Relaxed structures from a DFT study of W substituting for Al at the coincidence interface of RuAl(110) with Ti-terminated TiN(111)

They can include metastable forms and reference structures, such as a clean host or a free molecule. Learned potentials proposed many of the starting structures, and made any amorphous part.

A periodic cell (Al77N63Ru78Ti84W), relaxed in r2SCAN with the first 68 atoms held:
303
Lattice="-2.9827 8.4365 0 -17.8964 -4.2182 0 0.049 0.2962 22.4024" pbc="T T T"
N -12.57 -0.913 18.349
N -15.535 -0.338 18.343
N -14.607 4.693 18.337
N -14.542 -3.151 18.364
N -17.485 -2.55 18.403
N -9.612 -1.518 18.416
N -18.515 0.248 18.357
N -7.617 0.705 18.439
N -10.617 1.309 18.4
N -13.598 1.882 18.378
N -16.556 2.457 18.387
N -19.497 3.048 18.406
N -8.658 3.514 18.415
N -11.647 4.104 18.364
N -3.623 5.074 18.389
N -6.622 5.694 18.447
N -4.571 7.875 18.431
N -4.587 0.071 18.464
N -2.596 2.283 18.455
N -5.631 2.909 18.454
N -9.627 6.313 18.472
Ti -12.896 -2.577 19.523
Ti -15.791 -1.997 19.533
Ti -11.995 2.434 19.497
Ti -0.883 2.808 19.515
Ti -14.958 3.036 19.514
Ti -12.997 5.222 19.54
Ti -4.922 6.165 19.546
Ti -7.98 -0.923 19.558
Ti -10.929 -0.317 19.562
Ti -13.887 0.222 19.587
Ti -2.849 0.608 19.623
Ti -16.855 0.752 19.596
Ti -5.904 1.201 19.615
Ti -8.972 1.828 19.593
Ti -3.946 3.429 19.582
Ti -17.883 3.623 19.553
Ti -7.011 4.033 19.61
Ti -10.038 4.619 19.611
Ti -1.94 5.539 19.564
Ti -7.95 6.827 19.589
Ti -2.895 8.449 19.572
Ru -15.34 4.634 21.64
Ru -18.453 4.808 21.649
Ru -12.335 0.42 21.672
Ru -9.36 0.365 21.673
Ru -15.378 0.53 21.69
Ru -18.414 0.641 21.697
Ru -0.652 0.641 21.748
Ru -12.19 4.625 21.726
Ru -3.452 4.836 21.716
Ru -6.486 0.363 21.788
Ru -9.165 4.659 21.817
Ru -6.302 4.822 21.774
Al -10.859 -1.746 21.929
Al -13.932 -1.593 21.899
Al -17.003 -1.483 21.92
Ru -3.638 0.549 21.852
Al -13.752 2.548 21.922
Al -10.732 2.527 21.921
Al -16.845 2.63 21.941
Al -7.798 2.546 21.99
Al -4.996 2.647 22.024
Al -2.088 2.718 21.974
Al -19.919 2.755 21.967
Al -10.791 6.669 22.092
Al -4.99 6.977 22.1
Al -7.888 6.814 22.215
Al -16.956 -3.948 1.531
Ru -15.449 -1.875 1.525
Ru -12.424 -1.931 1.518
Al -13.91 0.192 1.499
Al -10.909 0.16 1.51
Al -16.936 0.251 1.51
Ru -15.398 2.313 1.54
Al -16.918 4.438 1.495
Al -13.888 4.383 1.506
Al -2.033 4.489 1.543
Ru -9.423 -1.957 1.591
Ru -18.452 -1.837 1.575
Al -7.956 0.179 1.6
Al -2.049 0.271 1.62
Ru -12.385 2.273 1.554
Ru -9.414 2.282 1.599
Ru -6.463 2.316 1.645
Ru -18.427 2.367 1.559
Ru -3.513 2.359 1.632
Al -10.884 4.367 1.598
Al -4.968 4.456 1.621
Ru -3.51 6.603 1.637
Al -5.018 0.222 1.677
Al -7.903 4.408 1.663
Ru -9.441 6.497 1.734
Ru -6.462 6.57 1.739
Al -16.947 -1.882 3.643
Al -13.926 -1.898 3.619
Al -10.913 -1.908 3.645
Ru -18.424 0.235 3.644
Ru -15.427 0.208 3.617
Ru -12.418 0.192 3.624
Ru -15.411 4.435 3.626
Ru -18.412 4.452 3.636
Ru -9.439 0.203 3.671
Ru -6.477 0.21 3.747
Ru -0.517 0.234 3.688
Al -19.895 2.344 3.721
Al -16.916 2.33 3.659
Al -13.921 2.314 3.656
Al -10.926 2.31 3.704
Al -2.011 2.339 3.737
Ru -12.425 4.41 3.662
Ru -9.441 4.42 3.733
Ru -3.491 4.451 3.708
Ru -3.496 0.23 3.753
Al -7.953 2.32 3.76
Al -4.981 2.332 3.779
Ru -6.457 4.438 3.751
Al -10.956 6.529 3.778
Al -7.958 6.544 3.837
Al -4.968 6.556 3.807
Ru -15.417 -1.908 5.745
Al -16.93 0.214 5.704
Al -13.931 0.233 5.672
Al -10.922 0.238 5.73
Al -16.913 4.407 5.717
Al -13.918 4.428 5.744
Ru -18.39 -1.911 5.81
Ru -12.421 -1.891 5.756
Ru -9.472 -1.874 5.831
Al -7.969 0.23 5.829
Al -1.982 0.211 5.835
Ru -18.408 2.314 5.808
Ru -15.431 2.327 5.773
Ru -12.438 2.334 5.78
Ru -9.453 2.353 5.844
Al -19.893 4.416 5.767
Al -1.995 4.418 5.79
Al -10.965 4.452 5.808
Al -4.981 0.222 5.868
Ru -6.474 2.336 5.892
Ru -3.485 2.316 5.878
Al -7.968 4.449 5.852
Al -4.972 4.431 5.851
Ru -6.464 6.547 5.905
Ru -3.475 6.528 5.865
Ru -9.468 6.56 5.896
W -13.885 -1.892 7.783
Ru -15.431 0.199 7.786
Ru -12.432 0.267 7.792
Al -13.964 2.339 7.846
Al -16.886 -1.94 7.885
Al -10.917 -1.846 7.92
Ru -18.379 0.161 7.875
Ru -0.456 0.16 7.928
Ru -9.478 0.291 7.911
Al -16.938 2.318 7.893
Al -10.982 2.418 7.917
Ru -18.383 4.414 7.886
Ru -15.416 4.447 7.874
Ru -12.48 4.479 7.918
Ru -3.456 0.2 7.979
Ru -6.482 0.257 7.986
Al -19.875 2.257 7.969
Al -4.972 2.319 8.024
Al -1.951 2.272 7.977
Al -7.996 2.381 8.008
Ru -6.489 4.45 7.969
Ru -3.468 4.388 7.953
Ru -9.497 4.495 7.956
Al -4.952 6.511 8.006
Al -10.98 6.605 8.001
Al -7.976 6.575 8.02
Al -13.949 0.256 9.722
Al -16.871 0.098 9.821
Al -11.027 0.394 9.839
Al -1.923 4.299 9.947
Al -16.846 4.422 9.909
Al -14.03 4.508 9.943
Al -1.851 0.104 9.995
Al -4.923 0.21 10.017
Al -7.997 0.364 9.986
Al -19.764 4.338 9.95
Al -4.997 4.424 9.974
Al -11.102 4.533 9.991
Al -8.081 4.512 9.992
Ru -15.246 -1.911 10.059
Ru -12.366 -1.743 10.109
Ru -15.537 2.245 10.127
Ru -12.664 2.394 10.094
Ru -18.202 -2.016 10.169
Ru -9.499 -1.745 10.246
Ru -18.395 2.23 10.194
Ru -9.639 2.441 10.192
Ru -3.427 6.41 10.219
Ru -6.459 6.526 10.225
Ru -9.503 6.637 10.242
Ru -3.387 2.245 10.267
Ru -6.498 2.419 10.274
Ti -12.949 -2.592 12.309
Ti -16.003 -1.997 12.323
Ti -13.881 0.219 12.331
Ti -11.796 2.434 12.307
Ti -1.047 2.823 12.347
Ti -14.821 3.018 12.306
Ti -17.893 3.622 12.335
Ti -12.862 5.226 12.329
Ti -4.983 6.303 12.32
Ti -7.95 6.833 12.328
Ti -7.922 -1.064 12.354
Ti -10.868 -0.458 12.366
Ti -3.064 0.614 12.383
Ti -16.914 0.883 12.371
Ti -5.958 1.195 12.392
Ti -8.838 1.831 12.378
Ti -3.955 3.431 12.362
Ti -6.879 4.018 12.4
Ti -9.841 4.62 12.418
Ti -2 5.733 12.351
Ti -3.059 8.464 12.406
N -12.207 0.74 13.446
N -11.237 -2.089 13.476
N -14.265 -1.456 13.456
N -17.266 -0.824 13.488
N -9.24 0.134 13.502
N -1.371 1.167 13.515
N -15.212 1.357 13.468
N -18.213 1.977 13.526
N -13.177 3.538 13.5
N -2.34 4.007 13.51
N -16.203 4.14 13.463
N -5.281 4.597 13.527
N -19.242 4.766 13.468
N -8.239 5.173 13.537
N -11.217 5.745 13.517
N -6.283 -0.47 13.567
N -4.312 1.769 13.551
N -7.229 2.362 13.578
N -10.189 2.951 13.551
N -3.322 6.805 13.559
N -6.303 7.392 13.573
Ti -14.585 -3.14 14.648
Ti -17.565 -2.524 14.694
Ti -9.573 -1.548 14.702
Ti -12.572 -0.934 14.677
Ti -15.57 -0.324 14.674
Ti -18.566 0.297 14.703
Ti -7.613 0.676 14.745
Ti -10.567 1.275 14.694
Ti -13.54 1.859 14.657
Ti -2.645 2.296 14.722
Ti -16.532 2.488 14.677
Ti -19.524 3.113 14.71
Ti -11.563 4.092 14.726
Ti -14.565 4.697 14.676
Ti -3.64 5.132 14.717
Ti -6.615 5.709 14.726
Ti -9.576 6.296 14.733
Ti -4.633 7.929 14.749
Ti -4.642 0.084 14.771
Ti -5.607 2.893 14.759
Ti -8.571 3.498 14.766
N -12.905 -2.608 15.909
N -15.883 -2.006 15.925
N -10.92 -0.392 15.936
N -13.901 0.205 15.911
N -16.88 0.805 15.929
N -11.911 2.413 15.935
N -14.894 3.011 15.916
N -17.873 3.622 15.934
N -12.908 5.233 15.938
N -7.933 -0.99 15.981
N -2.971 0.623 15.994
N -5.948 1.224 16.008
N -8.927 1.82 15.98
N -0.977 2.821 15.957
N -3.964 3.43 15.984
N -6.943 4.042 16
N -9.925 4.641 15.981
N -1.971 5.635 15.958
N -4.957 6.248 15.988
N -7.935 6.849 16.006
N -2.965 8.449 15.962
Ti -14.213 -1.467 17.146
Ti -13.265 3.557 17.149
Ti -11.24 -2.058 17.173
Ti -17.206 -0.876 17.17
Ti -6.281 -0.45 17.242
Ti -9.281 0.163 17.215
Ti -12.26 0.758 17.183
Ti -1.291 1.14 17.229
Ti -15.221 1.344 17.19
Ti -18.197 1.921 17.198
Ti -7.271 2.356 17.241
Ti -10.272 2.962 17.191
Ti -2.313 3.941 17.208
Ti -16.23 4.161 17.157
Ti -5.304 4.564 17.237
Ti -19.193 4.758 17.195
Ti -11.268 5.78 17.224
Ti -3.27 6.754 17.215
Ti -6.265 7.377 17.247
Ti -4.268 1.754 17.272
Ti -8.296 5.193 17.259

A periodic cell (Al77N63Ru78Ti84W), relaxed in r2SCAN with the first 68 atoms held:
303
Lattice="-2.9827 8.4365 0 -17.8964 -4.2182 0 0.049 0.2962 22.4024" pbc="T T T"
N -12.57 -0.913 18.349
N -15.535 -0.338 18.343
N -14.607 4.693 18.337
N -14.542 -3.151 18.364
N -17.485 -2.55 18.403
N -9.612 -1.518 18.416
N -18.515 0.248 18.357
N -7.617 0.705 18.439
N -10.617 1.309 18.4
N -13.598 1.882 18.378
N -16.556 2.457 18.387
N -19.497 3.048 18.406
N -8.658 3.514 18.415
N -11.647 4.104 18.364
N -3.623 5.074 18.389
N -6.622 5.694 18.447
N -4.571 7.875 18.431
N -4.587 0.071 18.464
N -2.596 2.283 18.455
N -5.631 2.909 18.454
N -9.627 6.313 18.472
Ti -12.896 -2.577 19.523
Ti -15.791 -1.997 19.533
Ti -11.995 2.434 19.497
Ti -0.883 2.808 19.515
Ti -14.958 3.036 19.514
Ti -12.997 5.222 19.54
Ti -4.922 6.165 19.546
Ti -7.98 -0.923 19.558
Ti -10.929 -0.317 19.562
Ti -13.887 0.222 19.587
Ti -2.849 0.608 19.623
Ti -16.855 0.752 19.596
Ti -5.904 1.201 19.615
Ti -8.972 1.828 19.593
Ti -3.946 3.429 19.582
Ti -17.883 3.623 19.553
Ti -7.011 4.033 19.61
Ti -10.038 4.619 19.611
Ti -1.94 5.539 19.564
Ti -7.95 6.827 19.589
Ti -2.895 8.449 19.572
Ru -15.34 4.634 21.64
Ru -18.453 4.808 21.649
Ru -12.335 0.42 21.672
Ru -9.36 0.365 21.673
Ru -15.378 0.53 21.69
Ru -18.414 0.641 21.697
Ru -0.652 0.641 21.748
Ru -12.19 4.625 21.726
Ru -3.452 4.836 21.716
Ru -6.486 0.363 21.788
Ru -9.165 4.659 21.817
Ru -6.302 4.822 21.774
Al -10.859 -1.746 21.929
Al -13.932 -1.593 21.899
Al -17.003 -1.483 21.92
Ru -3.638 0.549 21.852
Al -13.752 2.548 21.922
Al -10.732 2.527 21.921
Al -16.845 2.63 21.941
Al -7.798 2.546 21.99
Al -4.996 2.647 22.024
Al -2.088 2.718 21.974
Al -19.919 2.755 21.967
Al -10.791 6.669 22.092
Al -4.99 6.977 22.1
Al -7.888 6.814 22.215
Al -16.955 -3.95 1.532
Ru -15.449 -1.878 1.533
Ru -12.426 -1.934 1.524
Al -16.936 0.248 1.505
Al -13.914 0.189 1.485
Al -10.909 0.158 1.504
Ru -15.4 2.311 1.54
Al -16.919 4.436 1.488
Al -13.89 4.382 1.504
Al -2.032 4.486 1.542
Ru -9.43 -1.961 1.599
Ru -18.444 -1.838 1.586
Al -7.958 0.177 1.598
Al -2.043 0.271 1.617
Ru -12.387 2.273 1.554
Ru -9.417 2.281 1.597
Ru -6.465 2.315 1.643
Ru -18.427 2.364 1.559
Ru -3.511 2.358 1.631
Al -10.886 4.368 1.598
Al -4.969 4.454 1.623
Ru -3.509 6.602 1.637
Al -5.017 0.221 1.672
Al -7.905 4.407 1.664
Ru -9.442 6.495 1.731
Ru -6.46 6.569 1.737
Al -13.929 -1.902 3.641
Ru -18.42 0.228 3.643
Ru -15.425 0.212 3.605
Ru -12.43 0.198 3.601
Ru -18.407 4.441 3.631
Ru -15.417 4.421 3.617
Al -16.922 -1.887 3.679
Al -10.942 -1.91 3.677
Ru -9.447 0.197 3.663
Ru -6.477 0.209 3.736
Ru -3.487 0.228 3.741
Ru -0.511 0.234 3.692
Al -19.895 2.339 3.721
Al -16.919 2.325 3.658
Al -13.921 2.312 3.656
Al -10.93 2.311 3.702
Al -2.009 2.336 3.739
Ru -12.433 4.411 3.664
Ru -9.444 4.417 3.732
Ru -3.487 4.449 3.707
Al -7.955 2.317 3.762
Al -4.98 2.329 3.776
Ru -6.458 4.434 3.751
Al -10.955 6.528 3.777
Al -7.957 6.54 3.832
Al -4.964 6.552 3.808
Al -16.924 0.2 5.704
Al -13.929 0.215 5.675
Al -10.959 0.227 5.697
Al -16.911 4.424 5.731
Al -13.936 4.442 5.749
Ru -18.395 -1.918 5.82
Ru -15.412 -1.909 5.759
Ru -12.436 -1.892 5.759
Ru -9.467 -1.867 5.831
Al -7.971 0.23 5.803
Al -4.959 0.219 5.833
Al -1.988 0.204 5.835
Ru -18.401 2.305 5.803
Ru -15.434 2.318 5.758
Ru -12.451 2.343 5.775
Ru -9.465 2.341 5.846
Al -19.879 4.42 5.772
Al -10.964 4.45 5.808
Al -4.969 4.426 5.85
Al -1.992 4.415 5.789
Ru -6.471 2.322 5.896
Ru -3.479 2.314 5.875
Al -7.974 4.447 5.854
Ru -6.462 6.54 5.902
Ru -3.467 6.527 5.866
Ru -9.465 6.568 5.896
Al -13.885 -1.9 7.834
Ru -15.427 0.183 7.773
Ru -12.434 0.263 7.777
Al -13.988 2.343 7.846
Al -16.861 -1.955 7.89
Al -10.962 -1.866 7.89
Ru -18.38 0.15 7.876
Ru -0.466 0.157 7.926
Ru -9.481 0.287 7.897
Al -16.923 2.295 7.89
Al -11.014 2.404 7.908
Ru -18.377 4.397 7.879
Ru -15.431 4.436 7.865
Ru -3.458 4.396 7.95
Ru -12.487 4.476 7.916
Ru -3.48 0.193 7.981
Ru -6.489 0.254 7.983
Al -19.854 2.271 7.969
Al -4.958 2.329 8.011
Al -1.959 2.263 7.98
Al -8.003 2.408 7.969
Ru -6.479 4.445 7.973
Ru -9.507 4.483 7.971
Al -4.955 6.512 8.004
Al -10.987 6.572 7.967
Al -7.976 6.553 8.013
Al -13.946 0.236 9.695
Al -16.851 0.065 9.818
Al -11.049 0.394 9.832
Al -19.749 4.333 9.939
Al -1.924 4.293 9.949
Al -16.845 4.398 9.89
Al -14.057 4.487 9.931
Al -1.861 0.096 9.992
Al -4.923 0.198 10.036
W -8.005 0.325 9.987
Al -4.977 4.432 9.973
Al -11.122 4.528 10
Al -8.071 4.496 9.991
Ru -15.212 -1.938 10.062
Ru -12.357 -1.749 10.122
Ru -15.536 2.221 10.14
Ru -12.667 2.393 10.093
Ru -18.211 -2.031 10.166
Ru -9.509 -1.753 10.175
Ru -18.387 2.21 10.202
Ru -9.622 2.421 10.161
Ru -6.522 2.406 10.234
Ru -3.423 6.416 10.216
Ru -6.467 6.512 10.225
Ru -9.518 6.626 10.219
Ru -3.404 2.244 10.264
Ti -12.948 -2.585 12.295
Ti -16.005 -1.989 12.291
Ti -13.884 0.225 12.32
Ti -11.788 2.429 12.301
Ti -1.043 2.827 12.344
Ti -14.826 3.017 12.305
Ti -17.891 3.627 12.332
Ti -12.853 5.219 12.333
Ti -4.984 6.306 12.32
Ti -7.949 6.829 12.337
Ti -7.915 -1.046 12.411
Ti -10.859 -0.461 12.357
Ti -3.066 0.618 12.381
Ti -16.914 0.892 12.368
Ti -5.965 1.203 12.39
Ti -8.828 1.819 12.394
Ti -3.956 3.435 12.367
Ti -6.877 4.03 12.406
Ti -9.846 4.62 12.425
Ti -2 5.736 12.351
Ti -3.06 8.467 12.399
N -14.266 -1.453 13.448
N -12.206 0.737 13.44
N -11.234 -2.089 13.474
N -17.265 -0.819 13.483
N -9.234 0.135 13.517
N -1.371 1.17 13.512
N -15.211 1.358 13.467
N -18.214 1.981 13.526
N -13.176 3.534 13.496
N -2.339 4.009 13.509
N -16.204 4.146 13.458
N -5.28 4.6 13.53
N -19.241 4.773 13.459
N -8.238 5.172 13.54
N -11.221 5.738 13.517
N -6.282 -0.464 13.568
N -4.311 1.77 13.553
N -7.23 2.363 13.577
N -10.188 2.948 13.551
N -3.323 6.809 13.558
N -6.304 7.396 13.572
Ti -14.586 -3.135 14.641
Ti -17.564 -2.521 14.686
Ti -9.573 -1.552 14.713
Ti -12.572 -0.934 14.67
Ti -15.571 -0.323 14.667
Ti -18.568 0.302 14.702
Ti -10.568 1.274 14.697
Ti -13.539 1.861 14.654
Ti -2.643 2.298 14.722
Ti -16.532 2.49 14.677
Ti -19.525 3.115 14.707
Ti -11.56 4.098 14.726
Ti -14.57 4.698 14.672
Ti -3.64 5.134 14.717
Ti -6.614 5.711 14.727
Ti -9.579 6.29 14.737
Ti -4.633 7.933 14.748
Ti -4.644 0.085 14.772
Ti -7.611 0.678 14.763
Ti -5.606 2.895 14.76
Ti -8.569 3.499 14.768
N -12.906 -2.607 15.907
N -15.883 -2.005 15.921
N -10.921 -0.392 15.935
N -13.901 0.205 15.908
N -16.879 0.806 15.927
N -11.912 2.41 15.934
N -14.892 3.012 15.914
N -17.873 3.625 15.931
N -12.91 5.231 15.939
N -7.932 -0.992 15.988
N -2.971 0.624 15.993
N -5.945 1.227 16.011
N -8.929 1.823 15.984
N -0.976 2.823 15.955
N -3.963 3.432 15.984
N -6.942 4.043 16.001
N -9.926 4.639 15.986
N -1.97 5.638 15.958
N -4.957 6.25 15.988
N -7.934 6.85 16.007
N -2.964 8.452 15.96
Ti -14.213 -1.467 17.144
Ti -13.266 3.556 17.149
Ti -11.241 -2.058 17.171
Ti -17.206 -0.876 17.167
Ti -6.28 -0.451 17.244
Ti -9.281 0.164 17.218
Ti -12.261 0.757 17.183
Ti -1.29 1.14 17.228
Ti -15.221 1.345 17.189
Ti -18.197 1.922 17.198
Ti -7.27 2.356 17.243
Ti -10.272 2.961 17.193
Ti -2.312 3.941 17.208
Ti -16.231 4.161 17.155
Ti -5.303 4.565 17.238
Ti -19.194 4.759 17.193
Ti -11.268 5.781 17.229
Ti -3.269 6.755 17.213
Ti -6.264 7.378 17.248
Ti -4.267 1.754 17.271
Ti -8.296 5.193 17.258

A periodic cell (Al77N63Ru78Ti84W), relaxed in r2SCAN with the first 68 atoms held:
303
Lattice="-2.9827 8.4365 0 -17.8964 -4.2182 0 0.049 0.2962 22.4024" pbc="T T T"
N -12.57 -0.913 18.349
N -15.535 -0.338 18.343
N -14.607 4.693 18.337
N -14.542 -3.151 18.364
N -17.485 -2.55 18.403
N -9.612 -1.518 18.416
N -18.515 0.248 18.357
N -7.617 0.705 18.439
N -10.617 1.309 18.4
N -13.598 1.882 18.378
N -16.556 2.457 18.387
N -19.497 3.048 18.406
N -8.658 3.514 18.415
N -11.647 4.104 18.364
N -3.623 5.074 18.389
N -6.622 5.694 18.447
N -4.571 7.875 18.431
N -4.587 0.071 18.464
N -2.596 2.283 18.455
N -5.631 2.909 18.454
N -9.627 6.313 18.472
Ti -12.896 -2.577 19.523
Ti -15.791 -1.997 19.533
Ti -11.995 2.434 19.497
Ti -0.883 2.808 19.515
Ti -14.958 3.036 19.514
Ti -12.997 5.222 19.54
Ti -4.922 6.165 19.546
Ti -7.98 -0.923 19.558
Ti -10.929 -0.317 19.562
Ti -13.887 0.222 19.587
Ti -2.849 0.608 19.623
Ti -16.855 0.752 19.596
Ti -5.904 1.201 19.615
Ti -8.972 1.828 19.593
Ti -3.946 3.429 19.582
Ti -17.883 3.623 19.553
Ti -7.011 4.033 19.61
Ti -10.038 4.619 19.611
Ti -1.94 5.539 19.564
Ti -7.95 6.827 19.589
Ti -2.895 8.449 19.572
Ru -15.34 4.634 21.64
Ru -18.453 4.808 21.649
Ru -12.335 0.42 21.672
Ru -9.36 0.365 21.673
Ru -15.378 0.53 21.69
Ru -18.414 0.641 21.697
Ru -0.652 0.641 21.748
Ru -12.19 4.625 21.726
Ru -3.452 4.836 21.716
Ru -6.486 0.363 21.788
Ru -9.165 4.659 21.817
Ru -6.302 4.822 21.774
Al -10.859 -1.746 21.929
Al -13.932 -1.593 21.899
Al -17.003 -1.483 21.92
Ru -3.638 0.549 21.852
Al -13.752 2.548 21.922
Al -10.732 2.527 21.921
Al -16.845 2.63 21.941
Al -7.798 2.546 21.99
Al -4.996 2.647 22.024
Al -2.088 2.718 21.974
Al -19.919 2.755 21.967
Al -10.791 6.669 22.092
Al -4.99 6.977 22.1
Al -7.888 6.814 22.215
Al -16.951 -3.957 1.535
Ru -15.442 -1.883 1.524
Ru -12.423 -1.937 1.526
Al -16.935 0.242 1.508
Al -13.908 0.186 1.491
Al -10.908 0.154 1.508
Ru -15.398 2.306 1.541
Al -16.915 4.431 1.488
Al -13.89 4.378 1.504
Al -2.03 4.48 1.55
Ru -9.43 -1.966 1.601
Ru -18.442 -1.845 1.579
Al -7.959 0.171 1.599
Al -2.045 0.265 1.629
Ru -12.385 2.269 1.555
Ru -9.416 2.275 1.599
Ru -6.469 2.309 1.637
Ru -18.424 2.357 1.561
Ru -3.511 2.352 1.626
Al -10.884 4.362 1.597
Al -4.967 4.451 1.625
Ru -3.508 6.596 1.638
Al -5.018 0.216 1.675
Al -7.903 4.405 1.663
Ru -9.442 6.49 1.733
Ru -6.46 6.565 1.739
Al -16.896 -1.896 3.648
Al -13.925 -1.91 3.643
Ru -15.418 0.206 3.605
Ru -12.419 0.19 3.614
Ru -18.399 4.428 3.632
Ru -15.413 4.413 3.619
Al -10.937 -1.92 3.682
Ru -18.415 0.209 3.653
Ru -9.443 0.188 3.673
Ru -6.482 0.196 3.741
Ru -0.503 0.23 3.697
Al -19.893 2.328 3.724
Al -16.917 2.313 3.662
Al -13.916 2.303 3.657
Al -10.924 2.301 3.705
Al -5.003 2.321 3.747
Al -2.007 2.326 3.72
Ru -12.43 4.4 3.663
Ru -9.442 4.408 3.733
Ru -3.489 4.431 3.718
Ru -3.498 0.227 3.756
Al -7.953 2.309 3.76
Ru -6.458 4.431 3.751
Al -10.956 6.517 3.777
Al -7.956 6.535 3.836
Al -4.962 6.545 3.808
Al -16.912 0.189 5.706
Al -13.932 0.197 5.678
Al -10.931 0.217 5.73
Al -16.906 4.412 5.737
Al -13.931 4.426 5.748
Ru -18.385 -1.935 5.809
Ru -15.417 -1.925 5.756
Ru -12.425 -1.901 5.763
Ru -9.459 -1.889 5.836
Al -7.963 0.221 5.828
Al -1.981 0.176 5.817
Ru -18.391 2.282 5.811
Ru -15.425 2.307 5.759
Ru -12.445 2.325 5.776
Ru -9.456 2.335 5.844
Al -19.862 4.393 5.77
Al -10.962 4.433 5.804
Al -1.987 4.411 5.792
Al -4.993 0.203 5.861
Ru -6.465 2.324 5.888
Ru -3.485 2.3 5.867
Al -7.967 4.433 5.856
Al -4.976 4.427 5.855
Ru -9.471 6.543 5.894
Ru -6.469 6.541 5.91
Ru -3.467 6.513 5.881
Al -13.885 -1.918 7.833
Ru -15.429 0.171 7.78
Ru -12.445 0.243 7.775
Al -13.98 2.333 7.848
Al -16.837 -1.97 7.894
Al -10.941 -1.87 7.908
Ru -18.363 0.135 7.901
Ru -0.457 0.144 7.934
Ru -9.469 0.264 7.906
Al -16.895 2.305 7.892
W -1.959 2.251 7.927
Al -11.003 2.368 7.909
Ru -18.378 4.378 7.888
Ru -15.416 4.433 7.868
Ru -12.469 4.46 7.91
Ru -6.472 0.236 7.987
Ru -3.465 0.184 7.987
Al -19.833 2.242 7.973
Al -4.988 2.313 8.021
Al -7.995 2.359 8.004
Ru -6.485 4.435 7.975
Ru -3.462 4.384 7.969
Ru -9.506 4.459 7.957
Al -8 6.53 8.02
Al -4.969 6.505 8.007
Al -10.976 6.581 8.001
Al -13.942 0.213 9.698
Al -16.819 0.05 9.844
Al -11.042 0.361 9.814
Al -16.83 4.381 9.894
Al -14.027 4.488 9.923
Al -1.849 0.08 10.018
Al -4.938 0.194 10.032
Al -7.993 0.349 9.982
Al -19.737 4.305 9.961
Al -1.923 4.285 9.982
Al -5.01 4.416 9.988
Al -11.108 4.505 9.994
Al -8.088 4.484 9.992
Ru -15.208 -1.964 10.068
Ru -12.36 -1.769 10.123
Ru -15.523 2.213 10.146
Ru -12.668 2.369 10.095
Ru -18.198 -2.044 10.157
Ru -9.488 -1.762 10.241
Ru -18.373 2.185 10.191
Ru -3.407 2.229 10.245
Ru -9.65 2.406 10.186
Ru -3.426 6.393 10.204
Ru -6.468 6.516 10.22
Ru -9.505 6.611 10.245
Ru -6.497 2.406 10.277
Ti -12.953 -2.579 12.301
Ti -16.001 -1.985 12.3
Ti -13.89 0.234 12.324
Ti -11.798 2.439 12.303
Ti -14.826 3.027 12.307
Ti -17.894 3.636 12.339
Ti -12.867 5.231 12.321
Ti -4.981 6.31 12.319
Ti -7.951 6.833 12.332
Ti -7.924 -1.063 12.354
Ti -10.874 -0.452 12.356
Ti -3.063 0.619 12.388
Ti -16.916 0.899 12.375
Ti -5.954 1.2 12.401
Ti -8.836 1.836 12.374
Ti -1.042 2.834 12.355
Ti -3.949 3.446 12.372
Ti -6.878 4.023 12.404
Ti -9.843 4.623 12.416
Ti -2 5.744 12.352
Ti -3.062 8.475 12.409
N -12.21 0.745 13.442
N -16.259 -3.658 13.466
N -11.238 -2.082 13.475
N -14.269 -1.447 13.453
N -17.266 -0.814 13.487
N -9.241 0.138 13.497
N -1.371 1.176 13.517
N -15.215 1.366 13.471
N -18.214 1.987 13.528
N -10.189 2.953 13.549
N -13.178 3.543 13.498
N -2.337 4.015 13.513
N -16.208 4.15 13.461
N -5.281 4.603 13.529
N -8.239 5.174 13.538
N -11.22 5.748 13.515
N -6.284 -0.467 13.567
N -4.31 1.776 13.553
N -7.229 2.365 13.579
N -3.324 6.813 13.559
N -6.303 7.394 13.573
Ti -14.586 -3.132 14.646
Ti -17.564 -2.517 14.691
Ti -9.574 -1.543 14.7
Ti -12.574 -0.928 14.674
Ti -15.574 -0.318 14.67
Ti -18.569 0.306 14.705
Ti -7.613 0.678 14.744
Ti -10.568 1.277 14.69
Ti -13.541 1.865 14.656
Ti -2.645 2.299 14.725
Ti -16.533 2.496 14.681
Ti -19.526 3.119 14.71
Ti -11.565 4.095 14.724
Ti -14.567 4.703 14.673
Ti -3.639 5.138 14.717
Ti -6.615 5.713 14.727
Ti -9.577 6.298 14.733
Ti -4.64 0.087 14.772
Ti -5.605 2.895 14.762
Ti -8.572 3.5 14.766
Ti -4.633 7.935 14.75
N -12.905 -2.604 15.908
N -15.883 -2.001 15.924
N -10.921 -0.389 15.934
N -13.902 0.209 15.91
N -16.88 0.81 15.929
N -11.911 2.415 15.934
N -14.893 3.016 15.916
N -17.874 3.628 15.933
N -12.909 5.236 15.936
N -7.934 -0.989 15.98
N -2.972 0.625 15.995
N -5.949 1.226 16.008
N -8.928 1.821 15.978
N -0.977 2.825 15.957
N -3.963 3.433 15.984
N -6.943 4.043 16
N -9.925 4.643 15.981
N -1.971 5.641 15.96
N -4.957 6.251 15.989
N -7.935 6.85 16.006
N -2.965 8.454 15.962
Ti -14.213 -1.464 17.145
Ti -13.266 3.558 17.149
Ti -11.241 -2.056 17.171
Ti -17.205 -0.874 17.169
Ti -6.282 -0.449 17.241
Ti -9.281 0.164 17.214
Ti -12.26 0.76 17.183
Ti -1.291 1.141 17.229
Ti -15.221 1.346 17.19
Ti -18.197 1.923 17.199
Ti -7.271 2.356 17.241
Ti -10.272 2.963 17.19
Ti -2.313 3.942 17.209
Ti -16.23 4.163 17.156
Ti -5.304 4.565 17.238
Ti -19.193 4.76 17.194
Ti -11.268 5.781 17.224
Ti -3.27 6.755 17.215
Ti -6.265 7.378 17.248
Ti -4.268 1.754 17.273
Ti -8.296 5.194 17.259
